MEAM (force field) run on Pt5Ni3 (space group Cmm2), -1% biaxial strain in the (100) plane finished: energy relative to the unstrained structure = 2.826 meV per atom, mean biaxial stress (tension positive) = -3.335 GPa